DFT results

yttrium(III) selenide (Y2Se3) (space group C2/m, No. 12), neutral missing yttrium atom (v_Y) (site 2 of 3), 30-atom cell, Se-rich by WC (remark: doubtful: it includes the strain energy of another functional's geometry) -> E_f 3.0 eV
AlTa6Ge (space group Pm-3, No. 200), silicon on the aluminum site (Si_Al), 1 in 4 by LDA -> density of states within about 0.4 eV of the Fermi energy 1.036 states/eV per atom
In2Ir2Sr (space group I4/mmm, No. 139), (100) slab, 9.0 Å film by PBEsol -> vacuum work function 4.0 eV
GaZn3Au4Ca2 (space group C222, No. 21) by r²SCAN -> density of states within about 0.4 eV of the Fermi energy 0.405 states/eV per atom